DFT results

Task: estimate the DFT (PBEsol) result for the (001) surface of Sc2SbSe (space group Pnma) (13.4 Å film).
Answer: density of states within about 0.2 eV of the Fermi level 0.797 states/eV per atom

Task: estimate the PBEsol+SOC result for Pt2Co (001) (space group I41/amd) (5.7 Å thick film).
Answer: density of states within about 0.2 eV of the Fermi level 1.749 states/eV per atom, largest spin moment on one atom 2.067 μB and largest orbital moment on one atom, in size 0.145 μB